{"formula": "La2Ni2SnSiAs2", "sg": "P4mm, #99", "case": "biaxial ε∥ = -0.5%, (001) plane", "xc": "PBEsol+DMFT", "largest screened d-shell local moment in the paramagnetic phase [μ_B]": 0.072, "largest unscreened (instantaneous) d-shell local moment [μ_B]": 0.976, "quasiparticle mass enhancement": 1.154}
{"formula": "RuAu6Al", "sg": "P4/mmm, #123", "xc": "MACE-MPA-0 (machine-learned potential)", "remark": "doubtful: it relaxed to a cell whose proportions differ from the given one's by over 8%", "c44 [GPa]": 29.46, "highest Gamma-point phonon wavenumber of the calculated cell [cm^-1]": 168.3, "polycrystalline Poisson's ratio ν (Hill average)": 0.422, "polycrystalline longitudinal sound velocity [km s⁻¹]": 3.215, "polycrystalline transverse sound velocity [km s⁻¹]": 1.179, "elastic Debye temperature θD [K]": 154.8}